Simulation summary

According to r2SCAN meta-GGA, Si7Ge9 (P3m1) (+2.4% uniaxial strain along [0001]) has a strain energy Es of 7.237 meV per atom and a σ (uniaxial, tension positive) of 4.423 GPa.

At the PBEsol+D3(BJ) level, hexagonal LaFBr2 (P63/mmc) (+0.75% uniaxial strain along [11-20]) (remark: doubtful: it relaxed to a cell whose proportions differ from the given one's by over 8%) shows a strain energy Es of 0.353 meV per atom and a σ (uniaxial, tension positive) of 0.601 GPa.

At the r2SCAN+rVV10 level, orthorhombic AlIn4P4Sb (Imm2) (+1.5% uniaxial strain along [010], other dimensions held) shows a strain energy Es of 2.170 meV per atom and a σ (uniaxial, tension positive) of 1.762 GPa.

At the r2SCAN+SOC level, trigonal Al8P4As3Sb (P3m1) (-2.25% uniaxial strain along [11-20]) shows a strain energy Es of 4.504 meV per atom and a σ (uniaxial, tension positive) of -2.888 GPa.

According to PET-OMAD-S (machine-learned potential), trigonal Al2GaPSb2 (P3m1) (+2.4% biaxial strain in the (0001) plane) has a strain energy Es of 10.26 meV per atom and a mean in-plane normal stress in the tension-positive convention of 2.545 GPa.

According to PET-OMat-S (machine-learned potential), tetragonal Ga2InP2As (I-4m2) (+1.2% biaxial strain in the (001) plane) has a strain energy Es of 2.082 meV per atom and a mean in-plane normal stress in the tension-positive convention of 1.151 GPa.

According to r2SCAN-L, alpha-cristobalite germania (+1.5% uniaxial strain along [100]) has a strain energy Es of -0.271 meV per atom and a σ (uniaxial, tension positive) of 0.544 GPa.

At the PET-OMat-S (machine-learned potential) level, rock-salt tin monoselenide (-3% uniaxial strain along [111]) shows a strain energy Es of 2.471 meV per atom and a σ (uniaxial, tension positive) of -0.925 GPa.

According to MACE-MPA-0 (machine-learned potential), rhombohedral Zn3CdMgS5 (R3m) (-1% uniaxial strain along [1-100]) has a strain energy Es of 0.462 meV per atom and a σ (uniaxial, tension positive) of -0.665 GPa.

At the r2SCAN meta-GGA level, tetragonal rutile tin dioxide (+2.4% biaxial strain in the (110) plane) shows a strain energy Es of 22.18 meV per atom and a mean in-plane normal stress in the tension-positive convention of 11.63 GPa.

At the Stillinger-Weber (force field) level, zinc-blende ZnS (F-43m) (+2% uniaxial strain along [001]) shows a strain energy Es of 1.276 meV per atom and a σ (uniaxial, tension positive) of 1.040 GPa.

According to r2SCAN+D3(BJ), 3R-tungsten disulfide (+1% uniaxial strain along [11-20]) has a strain energy Es of 1.271 meV per atom and a σ (uniaxial, tension positive) of 2.318 GPa.

According to GGA-PBEsol, tetragonal SnSrK2Te4 (I-42m) (+1.5% uniaxial strain along [100]) has a strain energy Es of 0.690 meV per atom and a σ (uniaxial, tension positive) of 0.415 GPa.

According to DFT-LDA, orthorhombic B3As2Sb (Imm2) (+3% uniaxial strain along [010]) has a strain energy Es of 10.75 meV per atom and a σ (uniaxial, tension positive) of 7.657 GPa.

According to non-SCC DFTB (tight binding), monoclinic SiO2 (silica) (C2) (+1.5% uniaxial strain along [100]) has a strain energy Es of 0.709 meV per atom and a σ (uniaxial, tension positive) of 0.959 GPa.

According to OFR2, Mg2Zn2SeTe3 (P-4m2) (+2.25% shear strain between [100] and [001]) has a strain energy Es of 0.927 meV per atom and a shear stress component of 0.473 GPa.

According to r2SCAN meta-GGA, hexagonal Hf2S (dihafnium sulfide) (P63/mmc) (+1.2% uniaxial strain along [11-20]) has a strain energy Es of 1.306 meV per atom and a σ (uniaxial, tension positive) of 1.928 GPa.

At the GGA-PBEsol level, rhombohedral SrLi4Sb2 (R-3m) (+4.5% shear strain between [1-100] and [0001]) shows a strain energy Es of 2.813 meV per atom and a shear stress component of 0.878 GPa.

According to GGA-PBEsol, InGa3PAs3 (R3m) (+3% uniaxial strain along [1-100], other dimensions held) has a strain energy Es of 7.691 meV per atom and a σ (uniaxial, tension positive) of 3.451 GPa.

According to GGA-PBEsol, orthorhombic AlGa2ScN4 (Amm2) (+0.75% uniaxial strain along [100]) has a strain energy Es of 0.430 meV per atom and a σ (uniaxial, tension positive) of 1.741 GPa.

At the MACE-MPA-0 (machine-learned potential) level, alpha-vanadium(V) oxide (Pmmn) (-0.5% biaxial strain in the (001) plane) shows a strain energy Es of 0.489 meV per atom and a mean in-plane normal stress in the tension-positive convention of -1.091 GPa.

According to GGA-PBEsol, orthorhombic ordered Cd0.25Hg0.75Te (Amm2) (+3.6% shear strain between [001] and [100]) has a strain energy Es of 2.687 meV per atom and a shear stress component of 0.722 GPa.

According to PET-MAD-S 1.6 (machine-learned potential), BN (F-43m) (-1.2% uniaxial strain along [001]) has a strain energy Es of 1.670 meV per atom and a σ (uniaxial, tension positive) of -7.682 GPa.

At the optB86b-vdW level, monoclinic NbAs2 (niobium diarsenide) (C2/m) (+0.5% biaxial strain in the (001) plane) shows a strain energy Es of 0.782 meV per atom and a mean in-plane normal stress in the tension-positive convention of 1.420 GPa.